First-principles data

crystal; functional; remark; log10 of the fraction of collisions leading to reaction at 100 °C (high-pressure limit); log10 of the fraction of collisions leading to reaction at 200 °C (high-pressure limit); log10 of the fraction of collisions leading to reaction at 300 °C (high-pressure limit); log10 of the fraction of collisions leading to reaction at 400 °C (high-pressure limit)
gas-phase conversion of In(CH₃)₃ to In(CH₃)₂I via protonolysis by HI with release of CH₄; transition-state theory with Eckart tunneling on ωB97M-V//ωB97X-D3(BJ); this method missed its lab check on rates; -6.5; -6.0; -5.7; -5.4